Simulation summary

Within HISS, interstitial hydrogen near the interface between amorphous La2O3 and the underlying amorphous SiO2 (z = 4.0 Å into a-La2O3 (z = 0 at interface 1), bonding neighbors: q = +1, 1 La + 1 O, and q = -1, 3 La) (remark: one site in one model; a metastable level in HSE06; the H stays a proton, with its electrons on the stack's own atoms; a charge may be bound only by the small cell; the same calculation in HSE06 missed its lab check) is found to have an ε(+1/0) − E_VBM, a-La2O3 of 4.65 eV.
interstitial hydrogen near the interface between amorphous La2O3 and the underlying amorphous HfO2 (z = 6.3 Å into a-La2O3 (z = 0 at interface 2), nearest bonded atoms 1 O at q = +1 and 4 La at q = -1) was studied in HISS (remark: one site in one model; a metastable level in HSE06; the H stays a proton, with its electrons on the stack's own atoms; its depth differs with its charge; the same calculation in HSE06 missed its lab check), where its ε(0/-1) − E_VBM, a-La2O3 equals 2.79 eV.